mullite-type Bi2Al4O9, aluminum self-interstitial (Al_i) / r²SCAN with HSE06 band edges (remark: further charges may be stable) / zero-phonon line (ZPL) for hole capture at q = +2 2.74 eV / lattice relaxation energy for hole capture by the +2 charge state 1.22 eV / peak emission energy E_em for hole capture at charge +2 (if radiative) 1.52 eV / spectral width of the emission at T = 300 K (h⁺ capture, initial q = +2) 0.67 eV